According to HSE06, Ag3Ga2(AsO4)3 (Ia-3d) has a theoretical smallest direct gap of 2.45 eV and a theoretical E_g (with SOC) of 2.36 eV.
According to r2SCAN+rVV10, In2Ge2O7 (P21/c) has an electron effective mass for density of states calculations of 0.27 m_e, a density of states effective mass of holes m_dh of 7.09 m_e, a minimum energy separation to the next conduction band for states near the CBM of 2.34 eV, a lightest principal electron mass of 0.27 m_e, a maximum directional electron effective mass of 0.28 m_e and an energy of the lowest opposite-spin conduction state above the conduction band minimum of 0.00 eV.
At the r2SCAN+rVV10 level, Ag3VTe4 (P-43m) shows a cell volume per atom of 31.5 Å^3/atom.
At the r²SCAN level, RbZr2S3 (P-3m1) shows a shear modulus of elasticity of 40 GPa and a Young's modulus E of 103 GPa.